Simulation summary

Within r2SCAN+rVV10, BaCuO$_{2}$ [Cmmm, no. 65] (-0.8% [010] uniaxial strain) is found to have an E$_{strain}$ of 0.705 meV per atom and an axial stress under uniaxial loading (tensile positive) of -1.880 GPa.
Within DFT-PBEsol, In$_{2}$O$_{3}$ [C2/m, no. 12] (+3% (001) biaxial strain) is found to have an E$_{strain}$ of 10.86 meV per atom and an average in-plane normal stress (+ tensile, − compressive) of 3.731 GPa.
Within DFT-PBEsol, MnPt$_{7}$ [I4/mmm, no. 139] (+2.25% [001] uniaxial strain) (remark: doubtful: the k-mesh, or the interpolation on it, may be too coarse) is found to have an E$_{strain}$ of 4.479 meV per atom and an axial stress under uniaxial loading (tensile positive) of 4.281 GPa.
TiWAl$_{6}$ [C2/m, no. 12] (+1% [100] uniaxial strain) was studied in MACE-MPA-0 (machine-learned potential), where its E$_{strain}$ equals 1.195 meV per atom and its axial stress under uniaxial loading (tensile positive) equals 2.554 GPa.
Ga$_{4}$Al$_{3}$SbAs$_{6}$ [R3m, no. 160] (+1.5% shear deformation between [11$\bar{2}$0] and [0001]) was studied in MACE-MPA-0 (machine-learned potential), where its E$_{strain}$ equals 0.456 meV per atom and its tangential stress equals 0.400 GPa.
NiAgCuAl [Pmmm, no. 47] (+3% biaxial strain in (001), no Poisson relaxation) was studied in PET-MAD-S 1.6 (machine-learned potential), where its E$_{strain}$ equals 20.95 meV per atom and its average in-plane normal stress (+ tensile, − compressive) equals 7.949 GPa.
Within MACE-MPA-0 (machine-learned potential), ZnAl$_{2}$O$_{4}$ spinel (+1.5% shear deformation between [001] and [110]) is found to have an E$_{strain}$ of 0.905 meV per atom and a tangential stress of 1.980 GPa.
WPd$_{3}$Cu$_{2}$ [P4/mmm, no. 123] (-1% (001) biaxial strain) was studied in EAM (force field), where its E$_{strain}$ equals 1.037 meV per atom and its average in-plane normal stress (+ tensile, − compressive) equals -1.202 GPa.
Ag [Fm-3m] (-1.5% biaxial strain in the (111) plane) was studied in MS-PBEl (remark: doubtful: the k-mesh, or the interpolation on it, may be too coarse), where its E$_{strain}$ equals 4.506 meV per atom and its average in-plane normal stress (+ tensile, − compressive) equals -3.175 GPa.
Li$_{5}$HCl$_{4}$ [I4/mmm, no. 139] (uniaxial [110] strain of +2%, laterally clamped) was studied in AM05, where its E$_{strain}$ equals 1.051 meV per atom and its axial stress under uniaxial loading (tensile positive) equals 1.042 GPa.
Within SevenNet-0 (machine-learned potential), CeLaCd$_{3}$Pb$_{3}$ [P$\bar{4}$m2, no. 115] (+1.2% (100) biaxial strain) is found to have an E$_{strain}$ of 1.242 meV per atom and an average in-plane normal stress (+ tensile, − compressive) of 0.581 GPa.
Nb$_{3}$Si$_{5}$C$_{8}$ [P3m1, no. 156] (uniaxial [1$\bar{1}$00] strain of +2.4%, laterally clamped) was studied in SevenNet-0 (machine-learned potential), where its E$_{strain}$ equals 6.494 meV per atom and its axial stress under uniaxial loading (tensile positive) equals 7.357 GPa.
La$_{3}$Ni$_{2}$Sn$_{7}$ [Cmmm, no. 65] (-0.8% [010] uniaxial strain) was studied in DFT-PBEsol (remark: doubtful), where its E$_{strain}$ equals 0.620 meV per atom.
Ag$_{2}$GeS$_{3}$ [Cmc2$_{1}$, no. 36] (+0.8% (100) biaxial strain) was studied in SevenNet-l3i5 (machine-learned potential), where its E$_{strain}$ equals 0.522 meV per atom and its average in-plane normal stress (+ tensile, − compressive) equals 0.451 GPa.
Ti4ZnRh [P4/nmm] (+0.75% uniaxial strain along [110]) was studied in PET-OMAD-S (machine-learned potential), where its E$_{strain}$ equals 0.329 meV per atom and its axial stress under uniaxial loading (tensile positive) equals 0.926 GPa.
Within ADP (force field), bcc Nb (-0.8% (110) biaxial strain) is found to have an E$_{strain}$ of 1.612 meV per atom and an average in-plane normal stress (+ tensile, − compressive) of -1.823 GPa.
W [Pm$\bar{3}$n, no. 223] (uniaxial [111] strain of +2%, laterally clamped) was studied in EAM (force field), where its E$_{strain}$ equals 6.003 meV per atom and its axial stress under uniaxial loading (tensile positive) equals 6.423 GPa.
HgTa$_{2}$O$_{6}$ [P4$_{2}$/mnm, no. 136] (+3% biaxial strain in (001), no Poisson relaxation) was studied in TM, where its E$_{strain}$ equals 25.17 meV per atom and its average in-plane normal stress (+ tensile, − compressive) equals 10.16 GPa.
chalcopyrite CdSnP2 [I-42d] (+3.6% shear strain between [110] and [001]) was studied in PET-OMat-S (machine-learned potential), where its E$_{strain}$ equals 4.370 meV per atom and its tangential stress equals 1.477 GPa.
MnB [Cmcm, no. 63] (+3% (001) biaxial strain) was studied in DFT-r2SCAN (remark: doubtful), where its E$_{strain}$ equals 20.28 meV per atom and its average in-plane normal stress (+ tensile, − compressive) equals 11.92 GPa.
Within DFT-r2SCAN, cubic TiS$_{2}$ (+2.25% shear deformation between [001] and [110]) is found to have an E$_{strain}$ of 1.256 meV per atom and a tangential stress of 0.951 GPa.
Within PET-OMat-S (machine-learned potential), Zr3AlC [Pm-3m] (-1% biaxial strain in the (001) plane) is found to have an E$_{strain}$ of 3.278 meV per atom and an average in-plane normal stress (+ tensile, − compressive) of -2.869 GPa.
Al$_{4}$SnSiTe$_{2}$ [I$\bar{4}$, no. 82] (+2% (001) biaxial strain) was studied in PET-OMAD-S+D3(BJ) (machine-learned potential), where its E$_{strain}$ equals 4.731 meV per atom and its average in-plane normal stress (+ tensile, − compressive) equals 1.361 GPa.
corundum-type Ga$_{2}$O$_{3}$ (+2.25% shear deformation between [0001] and [11$\bar{2}$0]) was studied in GFN1-xTB (tight binding), where its E$_{strain}$ equals 0.124 meV per atom and its tangential stress equals 0.175 GPa.
Within MACE-MPA-0 (machine-learned potential), SrSnO$_{3}$ [Imma, no. 74] (+2.4% [010] uniaxial strain) is found to have an E$_{strain}$ of 4.549 meV per atom and an axial stress under uniaxial loading (tensile positive) of 4.293 GPa.
CS$_{2}$ [Cmce, no. 64] (+4.5% biaxial strain in (010), no Poisson relaxation) was studied in r2SCAN+D3(BJ), where its E$_{strain}$ equals 3.706 meV per atom and its average in-plane normal stress (+ tensile, − compressive) equals 0.441 GPa.
Within CHGNet 0.3.0 (machine-learned potential), KSmO$_{2}$ [R$\bar{3}$m, no. 166] (uniaxial [11$\bar{2}$0] strain of +2.25%, laterally clamped) is found to have an E$_{strain}$ of 4.456 meV per atom and an axial stress under uniaxial loading (tensile positive) of 3.486 GPa.
NiPt$_{3}$Si$_{8}$ [Pm$\bar{3}$m, no. 221] (+2.4% (110) biaxial strain) was studied in SCAN+rVV10 (remark: doubtful), where its E$_{strain}$ equals 11.04 meV per atom.
Ni$_{3}$AgCuGa$_{3}$ [Pmm2, no. 25] (+0.75% (100) biaxial strain) was studied in PET-MAD-S 1.6 (machine-learned potential), where its E$_{strain}$ equals 0.834 meV per atom and its average in-plane normal stress (+ tensile, − compressive) equals 1.340 GPa.
Mn16SnGe [C2/m] (+3.6% uniaxial strain along [010], other dimensions held) was studied in DFT-HSE06, where its E$_{strain}$ equals 17.05 meV per atom and its axial stress under uniaxial loading (tensile positive) equals 12.72 GPa.
Lu2NiIrAl4 [Amm2] (+3% biaxial strain in the (010) plane) was studied in MACE-MPA-0 (machine-learned potential), where its E$_{strain}$ equals 11.77 meV per atom and its average in-plane normal stress (+ tensile, − compressive) equals 3.345 GPa.
Within DFT-PBEsol, PbNiBiF [P4/nmm, no. 129] (uniaxial [001] strain of +1.5%, laterally clamped) is found to have an E$_{strain}$ of 0.870 meV per atom and an axial stress under uniaxial loading (tensile positive) of 1.077 GPa.